Sr2VO(PO4)2 (Cc) by Boltzmann equation in r²SCAN+U -> proportion of κ_lat due to intermode phonon tunnelling at room temperature (Boltzmann transport, r²SCAN+U) 24.59 %, mean phonon Γ/ω at room temperature (r2SCAN+U BTE) 2.78 %
HgSr₃N (#221) by r2SCAN -> K0 42 GPa
Ba₃AsP₂ (#189), (101̄1) slab by r²SCAN+rVV10 (remark: may be polar) -> specific surface energy 0.72 J/m2
Au₂Pt₃ (#166) by r2SCAN -> K0 221 GPa